Computed values

We ran PBEsol on SrCaNi2Ag2Si4 in C222 and found that its bulk modulus B0 is 101 GPa.
When LaHgHfBi3 in P21/m is calculated with PBEsol, the bulk modulus B0 is 60 GPa.
When NbW2Ir3 in P4/mmm is calculated with PET-OMat-S (machine-learned potential), the bulk modulus B0 is 299 GPa.
We ran r2SCAN on Ag3WO3F3 in R3 and found that its bulk modulus B0 is 59 GPa.
We ran MACE-MPA-0 (machine-learned potential) on Ag2Cu2TiS4 in I-42m and found that its bulk modulus B0 is 54 GPa.
When SrPtSn2Si in I4mm is calculated with PBEsol, the bulk modulus B0 is 80 GPa.
We ran PBEsol on Ti6RuAlC4 in P-6m2 and found that its bulk modulus B0 is 195 GPa.
When Ba3In4O9 in R3 is calculated with PBEsol, the bulk modulus B0 is 116 GPa.
When HgZn3Se2Te2 in Cm is calculated with PET-OMAD-S (machine-learned potential), the bulk modulus B0 is 51 GPa.
We ran PBEsol on RhCu2In in P4/mmm and found that its bulk modulus B0 is 166 GPa.
When In3GaTeSe2S in Pm is calculated with PBEsol (remark: doubtful: it relaxed to a cell whose proportions differ from the given one's by over 8%), the bulk modulus B0 is 34 GPa.
We ran PET-OMAD-S (machine-learned potential) on PbSiGe2 in C2/m and found that its bulk modulus B0 is 53 GPa.
We ran PET-MAD-S 1.6 (machine-learned potential) on CaSiN2 (calcium silicon nitride) in I-42d and found that its bulk modulus B0 is 143 GPa.
When GaAl3Sb4 in Pm is calculated with PBEsol, the bulk modulus B0 is 53 GPa.
We ran PBEsol on Ag3TaS2Te2 in C2 and found that its bulk modulus B0 is 40 GPa.
We ran PET-OMAD-S+D3(BJ) (machine-learned potential) on SrCaNI in R-3m and found that its bulk modulus B0 is 56 GPa.
We ran PBEsol on Rb3Na3As2 in R-3m and found that its bulk modulus B0 is 12 GPa.
When V3W2 in I4/mmm is calculated with PET-OMat-S (machine-learned potential), the bulk modulus B0 is 219 GPa.
We ran PET-OMat-S (machine-learned potential) on BaHfBi2 in R-3m and found that its bulk modulus B0 is 44 GPa.
We ran r2SCAN on CaMg2BiAs in P3m1 and found that its bulk modulus B0 is 46 GPa.
When NbWMo2Se8 in Pmm2 is calculated with GFN1-xTB (tight binding), the bulk modulus B0 is 50 GPa.
When SbB3P2As2 in P3m1 is calculated with HSE06, the bulk modulus B0 is 84 GPa.
When Al4PAs2Sb in Pmm2 is calculated with PBEsol, the bulk modulus B0 is 70 GPa.
We ran Stillinger-Weber (force field) on Cd5HgSTe5 in P3m1 and found that its bulk modulus B0 is 45 GPa.
We ran MACE-MPA-0 (machine-learned potential) on La2Cr4Si3GeC2 in I4mm and found that its bulk modulus B0 is 136 GPa.
When Sr2HgGe in Fm-3m is calculated with r2SCAN, the bulk modulus B0 is 38 GPa.
We ran PBEsol on NaGaGeBrCl5 in P1 and found that its bulk modulus B0 is 19 GPa.
We ran HSE12 on Ta3HfW2 in P4/mmm and found that its bulk modulus B0 is 203 GPa.
We ran PET-MAD-S 1.6 (machine-learned potential) on Ga6P3SbAs2 in Cm and found that its bulk modulus B0 is 67 GPa.
When Rb3KH4 in Pm-3m is calculated with PBEsol, the bulk modulus B0 is 13 GPa.
When Ca2RhAuN in P4/mmm is calculated with HSE06, the bulk modulus B0 is 85 GPa.
We ran PBEsol on Cs2MgSnTe4 in I-42m and found that its bulk modulus B0 is 17 GPa.